First-principles data

Within HSE06-D3(BJ)//r2SCAN+rVV10, the etch step (*Si)3Si(CH3) + H2O(g) → (*Si)2Si(CH3)(OH) + *SiH (H2O breaking the Si-Si back bond) on fully CH3-capped Si(111) (1:1 ratio of CH3 to top-layer Si) (1.15 nm² surface cell) (remark: its k-points omit Γ, so the gap may be too wide) is found to have a calculated gap of the thin slab with its surface states (before the step) of 1.81 eV, a highest occupied level of the slab (before the step, relative to vacuum) of -4.37 eV, a lowest unoccupied level of the slab (before the step, relative to vacuum) of -2.56 eV, a calculated gap of the thin slab with its surface states (at the transition state) of 1.68 eV and a calculated gap of the thin slab with its surface states (with the products adsorbed) of 1.80 eV.
A C atom (in C12H15HfO; bonded to H, 2 C and Hf; one of 8 alike) of the adsorbed product of the step O-Hf(MeCp)2(OMe)* + H2O → O-Hf(MeCp)2(OH)* + MeOH (earlier: Hf(MeCp)2Me(OMe) binds at O-H and loses Me as CH4) on hydroxylated monoclinic HfO2(-111), with 2.3 terminal OH and 2.3 bridging OH per nm² (coverage 0.76 per nm²) was studied in r2SCAN on r2SCAN+rVV10 geometries (remark: the product may have lower forms), where its Bader charge of C (ground state) equals -0.09 e, its Bader charge of C (with the core hole, counting its charge) equals -1.29 e, its adsorbate's gain of Bader electrons with the core hole (which overstates the charge transfer) equals 0.15 and its range of the initial-state C 1s shifts over the like atoms (highest less lowest) equals 0.45 eV.
ZnO (wurtzite), Ca content 25% of cation sites ((0001) film, biaxial strain ε = 0%, one quasi-random cation arrangement in a Zn36Ca12O48 cell) was studied in r2SCAN+rVV10, where its density equals 4.871 g/cm³, its effective polar phonon frequency (perpendicular to c) equals 395 cm-1 and its effective polar phonon frequency (along c) equals 332 cm-1.
Within r2SCAN-D4//PBE0-D3(BJ), the gas-phase reaction Sn(NEt2)2 → Sn(NHEt)(NEt2) + C2H4 (remark: not checked against measurements) is found to have a reaction enthalpy at 298 K of 65.0 kJ/mol.